Simulation summary

When ScLaLiNaTe$_{4}$ in No. 10 is calculated with hybrid DFT (HSE06) (remark: doubtful: it includes the strain energy of another functional's geometry), the Li$_{2}$LaScTe$_{4}$–Na$_{2}$LaScTe$_{4}$ mixing energy (P2/m endmembers as reference) is -9.049 meV atom⁻¹.